First-principles data

Task: estimate the DFT (r2SCAN) result for a Zn atom (bonded to 4 O; 3.88 Å from the defect) at an O vacancy with one H 4.2 Å away (charge -1; as H on metal; the missing O was bonded to 1 Ga and 3 Zn; the metals nearest to the vacant site are Zn at 1.4 Å, Zn at 1.4 Å, Zn at 1.6 Å, Zn at 3.4 Å and Zn at 3.4 Å) in a-InGaZnO (In:Ga:Zn = 1:3:6) (remark: not checked against measurements; a learned potential made the glass; metals trap two of the electrons, and in HSE06 such forms are almost never as stable as charge +1; without the cell's charged background, about 0.2 eV higher per unit of positive charge; with the core hole its sign may differ).
Answer: initial-state contribution to the Zn 1s binding energy shift from the average over Zn atoms in the defect-free film -0.25 eV and Zn 1s BE shift (initial state only, same atom, defective minus pristine) -0.13 eV

Task: estimate the DFT (r2SCAN) result for a Zn atom (bonded to 3 O and 1 H; to 4 O without the defect; 1.92 Å from the defect) at an O vacancy holding one H (charge +1; as H on metal; the missing O was bonded to 1 Ga and 2 Zn; nearest metals Ga at 1.7 Å, Zn at 1.9 Å, Zn at 2.1 Å, Ga at 3.2 Å and Zn at 3.2 Å) in amorphous Ga-Zn oxide (Ga:Zn = 1:5) (remark: not checked against measurements; a learned potential made the glass; without the cell's charged background, about 0.2 eV higher per unit of positive charge; with the core hole its sign may differ).
Answer: initial-state contribution to the Zn 1s binding energy shift from the average over Zn atoms in the defect-free film 0.88 eV and Zn 1s BE shift (initial state only, same atom, defective minus pristine) 1.06 eV